DFT results

rutile titania, (001) plane strained biaxially by -0.75% / DFT (PBEsol) / strain normal to the (001) plane 0.514 %